Simulation summary

At the HSE06 on r2SCAN geometries level, an O atom (bonded to 2 In, 1 Ga and 1 Zn; 2.97 Å from the defect) at an O vacancy holding two H (charge 0; as two H on metals; the missing O was bonded to 1 Ga and 3 Zn; nearest metals Zn at 1.7 Å, Zn at 1.9 Å, Zn at 2.5 Å, Ga at 3.1 Å and In at 3.4 Å) in amorphous InGaZnO4 (remark: such values missed their lab check; a learned potential made the glass) shows a quadrupole coupling C_Q of ¹⁷O of -1.58 MHz.